According to MACE-MPA-0 (machine-learned potential), TiMnRhGe in F-43m has a B0 of 172 GPa.
At the PET-OMAD-S (machine-learned potential) level, Mo₂RuNi in P4/mmm, #123 shows a B0 of 254 GPa.
According to PBEsol, Bi2TeO6 in Ccce has a B0 of 115 GPa.
At the optPBE-vdW level, RbMg₄PAs₂ in P4/mmm, #123 shows a B0 of 30 GPa.
At the PET-OMat-S (machine-learned potential) level, Sc₂Sn in P6₃/mmc, #194 shows a B0 of 69 GPa.
According to PBEsol, La₂AuSi₃ in P-6m2, #187 has a B0 of 94 GPa.
According to PBEsol, SnPbSi₂O₈ in Cmmm, #65 has a B0 of 223 GPa.
At the PBEsol level, Ag₂SiO₃ in P2₁/c, #14 shows a B0 of 69 GPa.
At the PET-MAD-S 1.6 (machine-learned potential) level, In₅As₃Sb₂ in Imm2, #44 shows a B0 of 50 GPa.
According to PET-MAD-S 1.6+D3(BJ) (machine-learned potential), HgAt₂ in P4₂/nmc, #137 has a B0 of 17 GPa.
According to rVV10, Be2Cl3I in Cm has a B0 of 12 GPa.
According to PET-OMat-S (machine-learned potential), YScAg4 in Cmmm has a B0 of 78 GPa.
According to PBEsol, Fe₂Ni₄MgHgN₂ in I4/mmm, #139 has a B0 of 191 GPa.
According to PBEsol, K₂GeSnBi₂ in P3m1, #156 has a B0 of 23 GPa.
According to PET-OMat-S (machine-learned potential), Sc₄PAsSb₂ in P2/m, #10 has a B0 of 76 GPa.
At the PBEsol level, Pd₂CoNi in C2/m, #12 shows a B0 of 212 GPa.